Simulation summary

According to a collision-limit estimate on PBE0-D3(BJ), the gas-phase reaction NH2Cl → NHCl + H (remark: not checked against measurements) has a log10 of an upper bound on the high-pressure rate constant in s⁻¹ at 200 °C of -23.9, a log10 of an upper bound on the high-pressure rate constant in s⁻¹ at 300 °C of -16.8 and a log10 of an upper bound on the high-pressure rate constant in s⁻¹ at 400 °C of -11.8.
According to a collision-limit estimate on ωB97M-V//PBE0-D3(BJ), the gas-phase reaction Ru(C6H6)(cod) → Ru(C6H6) + cod (cod: 1,5-cyclooctadiene) (remark: not checked against measurements; unsure, as CCSD(T) disagrees) has a log10 of an upper bound on the high-pressure rate constant in s⁻¹ at 200 °C of -16.6, a log10 of an upper bound on the high-pressure rate constant in s⁻¹ at 300 °C of -10.1 and a log10 of an upper bound on the high-pressure rate constant in s⁻¹ at 400 °C of -5.5.
According to a collision-limit estimate on ωB97M-V//PBE0-D3(BJ), the gas-phase reaction Si(SiH3)Cl3 → Si(SiH3)Cl2 + Cl (remark: not checked against measurements) has a log10 of an upper bound on the high-pressure rate constant in s⁻¹ at 200 °C of -32.3, a log10 of an upper bound on the high-pressure rate constant in s⁻¹ at 300 °C of -23.6 and a log10 of an upper bound on the high-pressure rate constant in s⁻¹ at 400 °C of -17.5.
At the a collision-limit estimate on ωB97M-V//PBE0-D3(BJ) level, the gas-phase reaction AlMe2(acac) → AlMe2 + acac (acac: acetylacetonato) (remark: not checked against measurements) shows a log10 of an upper bound on the high-pressure rate constant in s⁻¹ at 200 °C of -43.3, a log10 of an upper bound on the high-pressure rate constant in s⁻¹ at 300 °C of -32.1 and a log10 of an upper bound on the high-pressure rate constant in s⁻¹ at 400 °C of -24.3.
According to a collision-limit estimate on PBE0-D3(BJ), the gas-phase reaction TaCl(OH)4 → TaCl(OH)3 + OH (remark: not checked against measurements) has a log10 of an upper bound on the high-pressure rate constant in s⁻¹ at 200 °C of -30.5, a log10 of an upper bound on the high-pressure rate constant in s⁻¹ at 300 °C of -21.8 and a log10 of an upper bound on the high-pressure rate constant in s⁻¹ at 400 °C of -15.7.
According to a collision-limit estimate on CCSD(T)//PBE0-D3(BJ), the gas-phase reaction Mg(NEtMe)2 → Mg(NEtMe) + NEtMe (remark: not checked against measurements) has a log10 of an upper bound on the high-pressure rate constant in s⁻¹ at 200 °C of -13.0, a log10 of an upper bound on the high-pressure rate constant in s⁻¹ at 300 °C of -7.3 and a log10 of an upper bound on the high-pressure rate constant in s⁻¹ at 400 °C of -3.2.
At the a collision-limit estimate on ωB97M(2)//PBE0-D3(BJ) level, the gas-phase reaction Mn(EtCp)2 → Mn(EtCp) + EtCp (remark: not checked against measurements; the functionals disagree widely; far from the other functionals; a ground state's spin is unsure) shows a log10 of an upper bound on the high-pressure rate constant in s⁻¹ at 200 °C of -22.1, a log10 of an upper bound on the high-pressure rate constant in s⁻¹ at 300 °C of -14.4 and a log10 of an upper bound on the high-pressure rate constant in s⁻¹ at 400 °C of -8.9.
At the a collision-limit estimate on ωB97M(2)//PBE0-D3(BJ) level, the gas-phase reaction BeCl2 → BeCl + Cl (remark: not checked against measurements) shows a log10 of an upper bound on the high-pressure rate constant in s⁻¹ at 200 °C of -41.8, a log10 of an upper bound on the high-pressure rate constant in s⁻¹ at 300 °C of -31.6 and a log10 of an upper bound on the high-pressure rate constant in s⁻¹ at 400 °C of -24.5.